Calculated properties

1. PrZnSbO (P4/nmm): HSE06+SOC total magnetic moment per atom 0.48 Bohr magnetons per atom
2. double perovskite Ca2FeOsO6 (P21/c): SOGGA (remark: doubtful) total magnetic moment per atom 0.20 Bohr magnetons per atom
3. MnFeGa(110) slab (I4mm), film 5.5 angstroms in thickness: DFT-PBEsol (remark: doubtful: the cells may be in different spin or electronic states, so their differences needn't come from the stated change) total magnetic moment per atom 0.63 Bohr magnetons per atom
4. FePt8, slab model of the (100) surface, thickness ≈ 8 Å, indexed as {110} in the underlying cubic cell: DFT-PBEsol total magnetic moment per atom 0.54 Bohr magnetons per atom
5. MgVN2(10-10) slab (R-3m), film 4.2 angstroms in thickness: DFT-PBEsol total magnetic moment per atom 0.08 Bohr magnetons per atom
6. MoVPt2Se8 (P2), sheet, 2 layers: DFT-HSE06 total magnetic moment per atom 0.08 Bohr magnetons per atom
7. Rb2LiCrBr6(10-10) slab (P-3m1), film 6.3 angstroms in thickness: DFT-PBEsol total magnetic moment per atom 0.30 Bohr magnetons per atom
8. CoCu4, slab model of the (0001) surface, film thickness ~10 Å, {111}-oriented with respect to the parent cubic axes, Fe in place of the outermost Cu: LDA (VWN) total magnetic moment per atom 1.25 Bohr magnetons per atom
9. U3O8(10-10) slab (P-62m), film 11.7 angstroms in thickness: DFT-HSE06 total magnetic moment per atom 0.18 Bohr magnetons per atom
10. BaSrRu2Te2O12 (C2): r2SCAN+rVV10 total magnetic moment per atom 0.22 Bohr magnetons per atom
11. CeNi2Ge2 (I4/mmm): PBEsol+SOC total magnetic moment per atom 0.01 Bohr magnetons per atom
12. ScFeGe (I4/mmm): DFT-PBEsol total magnetic moment per atom 0.08 Bohr magnetons per atom
13. perovskite YRuO3(001) slab, film 5.1 angstroms in thickness: DFT-r2SCAN total magnetic moment per atom 0.60 Bohr magnetons per atom
14. Ru2Co (P-3m1): DFT (LDA) total magnetic moment per atom 0.17 Bohr magnetons per atom
15. MoCo2, slab model of the (001) surface, t_film ≈ 8 Å, surface ∥ parent {0001}_hex: HISS total magnetic moment per atom 1.08 Bohr magnetons per atom
16. Co3Ag2Al(100) slab (C2/m), film 8.1 angstroms in thickness: SOGGA total magnetic moment per atom 0.78 Bohr magnetons per atom